## Ge2SiN4 (space group R3m, no. 160)
PET-MAD-S 1.6 (machine-learned potential) results
volume: 9.3 Å^3/atom

## Au2InSn3 (space group P-4m2, no. 115)
MS2 results
volume: 24.1 Å^3/atom

## In2S2Se (space group Immm)
DFT-HSE06 results
volume: 24.7 Å^3/atom

## Zr2SnPtS8 (space group P3m1)
r2SCAN+rVV10 results
volume: 21.8 Å^3/atom

## Ni2AlSi2 (space group P-3m1, no. 164)
DFT-r2SCAN results
volume: 12.5 Å^3/atom

## NbCoPtSi2 (space group I-4m2, no. 119)
TM results
volume: 13.8 Å^3/atom

## Mg2Mn2SeTe3 (space group P-4m2, no. 115)
DFT-PBEsol results
remark: not the ground state
volume: 30.2 Å^3/atom

## Y2In2Se5S (space group Cm, no. 8), under uniaxial strain of -4.5% in the [001] direction
PET-OMat-S+D3(BJ) (machine-learned potential) results
volume: 27.3 Å^3/atom